Simulation summary

We ran rev-vdW-DF2 on the reaction Ir(CH2CHCHCH2)(Cp)* + O* → Ir(Cp)* + CH2CHCHCH2O* on Ir(211) precovered with 7.7 O per nm² (1.82 nm² surface supercell) (remark: the barrier may be too high, as the path starts above the reactants' lowest state; the barrier may be too low, as DFT didn't follow the whole path; DFT didn't follow the whole path) and found that its length of the breaking Ir-C bond in the transition state is 2.35 Å, its carbon-oxygen distance in the activated complex (bond being formed) is 1.97 Å, its magnitude of the imaginary vibrational wavenumber at the saddle point, slab kept rigid is 320 1/cm, its net atomic Bader charges summed over the adsorbate in the transition state is 0.08 e and its change in forward activation energy on including zero-point energy is -0.05 eV.